Calculated properties

With r2SCAN+rVV10, we obtain for the reaction NH3(g) + C2H5* → NH2* + C2H6(g) (exchange with a surface group; the molecule's H atom bonds to the surface group's C atom, and the rest of the molecule stays on the surface) at a surface Ga atom on otherwise H-covered GaN(0001) (H on three top atoms in four, a neighbouring Ga bears H, 1.05 nm² cell) a transition-state Bader charge of the reacting C atom of -0.40 e and a transition-state Bader charge of the reacting H atom of 0.34 e.